DFT results

MACE-MPA-0 (machine-learned potential) predicts that TaV2Rh3Ni6 (space group C2/m, No. 12) (+1.5% (100) biaxial strain) has an energy relative to the unstrained cell of 7.751 meV/atom and a mean in-plane stress, positive in tension of 6.365 GPa.
MS0 gives In2Si2O7 (space group P21/m) (+1.5% uniaxial strain along [100], other dimensions held) a computed band gap of 2.90 eV.
HSE06 predicts that BeGePSb (space group Cc) has an energy of formation of -0.14 eV per atom.
r2SCAN predicts that PtAgF6 (space group R-3, No. 148) (at a pressure of 12 GPa) has a change in volume of -15.72 %.